DFT results

Compound & System & Method & Remark & Doping-induced energy shift of the bottom level of the split CB edge manifold [eV] & Spectral weight of the lowest level formed by splitting of the conduction band edge E_c [%] & Change in energy on doping of the second-lowest level arising from the conduction band edge splitting [eV] & Fraction of conduction-band-edge spectral weight in the second lowest of the split levels [%] \\
\hline
cubic diamond (Fd-3m) with 1.56% substitution of C by Ge (dopant density 2.8×10²¹ cm⁻³) & periodic array of neutral dopants, at the undoped r2SCAN lattice, no spin-orbit coupling & LAK on r2SCAN geometries & not checked against measurements & -0.062 & 54 & 0.036 & 41 \\